PBEsol ΔSCF on r2SCAN+rVV10 geometries gives a surface Ru atom (bonded to 9 Ru, and to Cl of the adsorbate; 1.2 Å below the adsorbate-free surface's top heavy atom; one of 3 alike) beside reacted SiMeCl3 (split into CH3ClSi (on O and Ru) and 2 × Cl (on Ru)) on Ru(0001) with a quarter monolayer of atomic oxygen adsorbed at hcp hollows in a (2×2) arrangement (at a coverage of 0.99/nm²) (remark: its lab check passed, but had no case like this; other products may be lower) a Ru 3d5/2 BE (vs. E<sub>F</sub>, one-point calibration to experiment) of 279.73 eV and a Ru 3d5/2 core-level shift with respect to the substrate line of -0.27 eV.